DFT results

At the Tersoff (force field) level, zinc-blende SiGe (space group F-43m) (+2% uniaxial strain along [111]) shows a frequency of the lowest Γ-point optical mode (negative values denote imaginary frequencies) of 430.0 1/cm.
According to HSEsol, BaPbZrSnO6 (space group Pmm2) has a theoretical min. direct gap of 4.452 eV.
At the WC level, a sheet of NbWZrS6 shows a N(E) within ~0.2 eV of EF of 0.468 states/eV per atom.
According to SevenNet-0 (machine-learned potential), an ultrathin sheet of HfVS3Se has an enthalpy of formation of -1.13 eV atom⁻¹.
At the DFT (PBEsol) level, ordered AlSb0.75P0.25 (space group P-43m) (keeping the Ga4Sb3P lattice) shows a bulk modulus K of 67 GPa.
According to MACE-MPA-0 (machine-learned potential), Cu6TaVSe8 (space group P-4m2) (ε_biax = +1% in the (001) plane) has a volume per atom of 23.4 Å^3/atom.
According to PET-OMat-S (machine-learned potential), Mn3SO6 (space group R3) has an elastic stiffness coefficient c44 of 50.88 GPa, a Hill-averaged Poisson ratio of 0.307, an isotropic aggregate VP of 6.720 km/s, a polycrystalline transverse sound velocity of 3.546 km/s and a Debye temperature from elastic wave velocities of 539.0 K.
According to PET-MAD-S 1.6 (machine-learned potential), La3YO6 (space group P3m1) (ε_biax = +1% in the (0001) plane) has a volume per atom of 15.8 Å^3/atom.